zinc blende SiGe, vacancy–oxygen defect pair (V<sub>Ge</sub>–O<sub>i</sub>), an ordered alloy, charge 0, C2v symmetry, local vibrational mode: the highest of 5, an asymmetric Si-O-Si stretch by DFT (r2SCAN) -> harmonic ¹⁶O → ¹⁸O isotope shift for the defect O atom -37.6 cm⁻¹
ruthenium aluminide (Pm-3m, cubic), titanium diffusion by exchange with a vacancy, starting from Ti on Ru's site and a vacancy of Ru, whose lowest pair has Ti moved to Al's site by PBEsol on r²SCAN geometries (remark: not checked against measurements; the host rearranges differently round the pair and the lone vacancy) -> solute–vacancy binding enthalpy at 0 K (positive when the pair is bound) 0.53 eV
(111) face of silicon in which each topmost atom carries one CH<sub>3</sub>, N atom (in N2O; bonded to N and O) of reacted N2O (turned into CH3N2O (with CH3 from the slab, on Si)), coverage 0.87 per nm² by HSE06 ΔSCF on r²SCAN+rVV10 geometries (remark: other products may be lower; less sure, as electrons probably drifted into a level that the hole pulls down) -> N 1s core ionization energy (relative to the vacuum level of the surface with no adsorbate, calibrated using one experimental peak) 405.08 eV
hafnium diboride (P6/mmm, hexagonal), beryllium interstitial (Be<sub>i</sub>) by PBEsol on r²SCAN geometries (remark: not checked against measurements; may not be converged with the cell's size; it pushes an atom of B off its site) -> Be defect formation energy (reference: elemental bulk Be) 6.50 eV
anatase titanium dioxide, titanium-site zinc (ZnTi), charge 0, atom: Zn with 5 O at 1.94 to 2.15 Å, part of the defect by DFT (r2SCAN) (remark: metastable, as the same atoms form a lower defect) -> ground-state q<sub>Bader</sub>(Zn) 1.42 e
reaction AlH3(N(CH3)3)* → AlH2(N(CH3)3)* + H* on Mo(110) precovered with 2.3 (Cp) per nm², 1.75 nm² cell by rev-vdW-DF2 -> Al-H separation at the saddle point for the dissociating bond 2.21 Å, magnitude of the imaginary vibrational wavenumber at the saddle point, slab kept rigid 369 cm⁻¹, net QTAIM charge on the adsorbate in the transition state -0.04 e, ZPE correction to E<sub>a</sub>,fwd -0.06 eV
gaseous RhCp(vtms)⁺, doublet, cation of: (cyclopentadienyl)(vinyltrimethylsilane)rhodium by ωB97X-D3(BJ) -> zero-point vibrational energy 6.583 eV
amorphous InZnO_x (In/Zn = 1/3), O atom (of a hydroxyl; neighbours In at 2.10 Å (which has 6 O), In at 2.20 Å (5 O), In at 2.32 Å (6 O); H at 0.973 Å; 0.97 Å from the defect) at interstitial H (charge +1; as a hydroxyl; nearest metals Zn at 2.3 Å, In at 2.5 Å, In at 2.5 Å, In at 2.7 Å and In at 2.8 Å) by r²SCAN with half a core hole (remark: such values missed their lab check; a learned potential made the glass) -> O K-edge NEXAFS onset shift referenced to the same atom without the defect 2.49 eV, change in oxygen K-edge X-ray absorption centroid energy from that of the same atom without the defect 1.44 eV
clean Co(0001), Sn atom (bonded to 3 Co of the surface) of reacted SnCl4 (split into Sn (on Co) and 4 × Cl (on Co)), coverage 1.19 per nm² by PBEsol ΔSCF on r²SCAN+rVV10 geometries (remark: its lab check passed, but had no case like this; its calibration, in a metal, may not carry over; other products may be lower) -> Sn 3d5/2 binding energy (referenced to the Fermi level, calibrated to one measured line) 484.75 eV
Ag at the Σ5 (310)[001] symmetric tilt grain boundary in bcc W, substituting for W, 6.3 solute atoms per nm² by DFT (r2SCAN) (remark: the solute changed the boundary's structure) -> shortest Ag-W contact 2.59 Å, nearest-neighbor Ag-Ag distance (shortest) 3.17 Å, net Bader charge of the Ag solute atom -0.48 e, grain boundary expansion relative to the clean boundary, measured along the boundary normal 0.07 Å
hafnium nitride (Fm-3m, cubic), hafnium-site bismuth (BiHf) by optB86b-vdW on r²SCAN geometries (remark: not checked against measurements) -> Bi impurity formation energy, referenced to bulk Bi and bulk Hf 7.63 eV
α-cristobalite SiO2(101) with 4.9 single silanols per nm², band of the symmetric Si-C stretch of CH3 bonded to Si (mixed with the symmetric Si-O stretch of O bonded to two Si; one mode per cell) at the reacting site before the step O-SiMe3* + HfCl4 → O-HfCl3* + SiMe3Cl (earlier: SiMe3(NMe2) binds at O-H and loses NMe2 as HNMe2), 1.6 nm² cell by DFT-PBEsol (remark: such values missed their lab check in r2SCAN+rVV10; less sure, as it couples to atoms that were held) -> harmonic wavenumber 586 cm⁻¹
low-density amorphous InGaZnO<sub>4</sub> (5.24 g/cm³), O atom (bonded to 1 In and 2 Ga; 3.05 Å from the defect) at an O vacancy with one H 2.5 Å away (charge -1; as H on metal; the missing O was bonded to 2 In and 2 Zn; the metals nearest to the vacant site are In at 1.7 Å, Zn at 1.8 Å, In at 2.1 Å, Zn at 2.3 Å and Ga at 3.4 Å) by LAK on r²SCAN geometries (remark: such values missed their lab check; a learned potential made the glass; it may ionize in a larger cell; metals trap two of the electrons, and in HSE06 such forms are almost never as stable as charge +1) -> ¹⁷O C_Q 4.56 MHz
bilayer of ZrSSe (S-Zr-Se from the bottom) on GaSe midway between AbbA BaC and AbbA CbA stacking, sites lettered from the bottom, anions in capitals, strained to a common lattice by HSE06-D3(BJ) on r²SCAN+rVV10 geometries (remark: not checked against measurements; sensitive to the layer spacing, which this method didn't relax) -> E<sub>rel</sub> (reference stacking: AbbA BaC) 11.33 meV per unit cell
gas-phase dissociative electron attachment e⁻ + VH(vinyl)3 → VH(vinyl)2⁻ (rearranged) + C2H3 by PBE0-D3(BJ)//ωB97X-D3(BJ) (remark: not checked against measurements) -> thermochemical threshold at 0 K 1.03 eV
amorphous GaZnO_x (Ga/Zn = 1/1), O atom (neighbours Ga at 1.93 Å (which has 4 O), Zn at 1.99 Å (4 O), Ga at 2.06 Å (3 O), Ga at 2.19 Å (5 O); 3.43 Å from the defect) at an O vacancy holding one H (charge 0; as H on metal; the missing O was bonded to 2 Ga and 1 Zn; nearest metals Ga at 1.8 Å, Ga at 1.8 Å, Ga at 3.5 Å, Zn at 3.6 Å and Zn at 3.6 Å) by LAK on r²SCAN geometries (remark: not checked against measurements; a learned potential made the glass; this form is never the stable one in HSE06) -> ¹⁷O isotropic hfcc -110 MHz, ¹⁷O hyperfine principal value (smallest in magnitude) -96.0 MHz, principal value of A(¹⁷O) with the second-largest magnitude -96.0 MHz, principal value of A(¹⁷O) with the largest magnitude -138 MHz